DFT results

Crystal; Symmetry; Case; Method; Remark; Result; experiment
HfMnCoPt; Pmmm; on the lattice of VMnCoPt; GAM; -; "D(E) averaged from about 0.2 eV below to about 0.2 eV above E_F 0.752 states/eV per atom; average v_F 3.477 10⁵ m/s; degree of spin polarisation around E_F -66.85 %; largest local magnetic moment (spin contribution) 2.887 Bohr magnetons"; -
Ni2CoPdGe2; P-6m2, #187; -; DFT-r2SCAN; -; D(E) averaged from about 0.2 eV below to about 0.2 eV above E_F 0.707 states/eV per atom; -
Al3Cu3Pt; R3m, #160; -; r2SCAN+SOC; -; D(E) averaged from about 0.2 eV below to about 0.2 eV above E_F 0.322 states/eV per atom; -
Ti3HfGe4; Pmmm, #47; -; SCAN; -; D(E) averaged from about 0.2 eV below to about 0.2 eV above E_F 0.446 states/eV per atom; -
InAu5; P2/m, #10; -; AM05; -; D(E) averaged from about 0.2 eV below to about 0.2 eV above E_F 0.309 states/eV per atom; -
VPt3; Pm-3m; +3% biaxial strain in the (001) plane, other dimensions held; DFT-r2SCAN; -; "D(E) averaged from about 0.2 eV below to about 0.2 eV above E_F 0.931 states/eV per atom; degree of spin polarisation around E_F 51.64 %; largest local magnetic moment (spin contribution) 1.710 Bohr magnetons; E_strained − E_unstrained 39.88 meV/atom; half-trace of the in-plane stress tensor (compression negative) 13.43 GPa"; unstrained VPt3 (phase not stated): ordered moment = 1 μB (for V, 1.7 K, atomically ordered)
PdNiY2Si; Imm2, #44; -; DFT-r2SCAN; -; D(E) averaged from about 0.2 eV below to about 0.2 eV above E_F 0.687 states/eV per atom; -
SnTa2S4Se2; P3m1, #156; biaxially strained by +2.4% in the (0001) plane; rev-vdW-DF2; -; "D(E) averaged from about 0.2 eV below to about 0.2 eV above E_F 0.771 states/eV per atom; E_strained − E_unstrained 9.851 meV/atom; half-trace of the in-plane stress tensor (compression negative) 2.706 GPa"; -
TiCu3; Pm-3m; -; mBEEF; -; "D(E) averaged from about 0.2 eV below to about 0.2 eV above E_F 1.153 states/eV per atom; average v_F 2.761 10⁵ m/s; degree of spin polarisation around E_F 45.21 %; largest local magnetic moment (spin contribution) 1.145 Bohr magnetons"; -
V8Al; Immm; -; DFT (LDA); -; D(E) averaged from about 0.2 eV below to about 0.2 eV above E_F 1.356 states/eV per atom; -
AsS; P63mc; -; HSE06+D3(BJ); doubtful; D(E) averaged from about 0.2 eV below to about 0.2 eV above E_F 0.686 states/eV per atom; -
Ru2Pt2GeSi3; Pm, #6; using the Pt2Ni2GeSi3 cell parameters; LAK; -; D(E) averaged from about 0.2 eV below to about 0.2 eV above E_F 0.533 states/eV per atom; -
MoSi2-type PdTi2; I4/mmm, #139; +2.25% [100]/[001] shear strain; DFT-PBEsol; -; "D(E) averaged from about 0.2 eV below to about 0.2 eV above E_F 0.621 states/eV per atom; average v_F 4.231 10⁵ m/s; E_strained − E_unstrained 2.186 meV/atom; σ_shear 2.067 GPa"; -
Heusler AlPt2Sc; -; -; HSE12s; -; "D(E) averaged from about 0.2 eV below to about 0.2 eV above E_F 0.335 states/eV per atom; average v_F 9.345 10⁵ m/s"; -
Cu5NiCo; Cm, #8; -; DFT-r2SCAN; -; "D(E) averaged from about 0.2 eV below to about 0.2 eV above E_F 0.543 states/eV per atom; degree of spin polarisation around E_F -20.57 %; largest local magnetic moment (spin contribution) 1.940 Bohr magnetons"; -
CoCuAl2; Imm2; -; optB88-vdW; -; "D(E) averaged from about 0.2 eV below to about 0.2 eV above E_F 0.444 states/eV per atom; average v_F 4.413 10⁵ m/s"; -
Fe2La3O3P2; I4/mmm, #139; -; TM; -; D(E) averaged from about 0.2 eV below to about 0.2 eV above E_F 0.369 states/eV per atom; -
GaZnAgPd; F-43m, #216; -; DFT-r2SCAN; -; "D(E) averaged from about 0.2 eV below to about 0.2 eV above E_F 0.274 states/eV per atom; average v_F 12.15 10⁵ m/s; G_VRH 28.51 GPa; modulus of elasticity (Hill average) 79.74 GPa; single-crystal elastic constant C11 142.2 GPa; single-crystal elastic constant C12 125.6 GPa"; -
FeHfBC; P4/nmm, #129; -; LDA+SOC; not the ground state; "D(E) averaged from about 0.2 eV below to about 0.2 eV above E_F 0.412 states/eV per atom; largest local magnetic moment (spin contribution) 1.252 Bohr magnetons; maximum absolute local orbital moment 0.045 Bohr magnetons"; -
Mo2Ga2C; P63/mmc; +1.6% uniaxial strain along [0001]; optPBE-vdW; -; "D(E) averaged from about 0.2 eV below to about 0.2 eV above E_F 0.429 states/eV per atom; E_strained − E_unstrained 3.164 meV/atom; longitudinal stress in uniaxial tension (+) or compression (−) 3.938 GPa"; -
tungsten carbide; P63/mmc, #194; using the WN cell parameters; AM05; -; D(E) averaged from about 0.2 eV below to about 0.2 eV above E_F 0.274 states/eV per atom; -
B2 ScAg; -; -; LDA+SOC; -; "D(E) averaged from about 0.2 eV below to about 0.2 eV above E_F 0.866 states/eV per atom; average v_F 4.188 10⁵ m/s"; -
CN; P63mc, #186; -; DFT-PBEsol; -; "D(E) averaged from about 0.2 eV below to about 0.2 eV above E_F 0.396 states/eV per atom; average v_F 5.723 10⁵ m/s; energy relative to the Pnnm phase 1573 meV/atom"; -
Fe2YC2; I4/mmm, #139; using the LaFe2C2 cell parameters; HISS; -; D(E) averaged from about 0.2 eV below to about 0.2 eV above E_F 0.232 states/eV per atom; -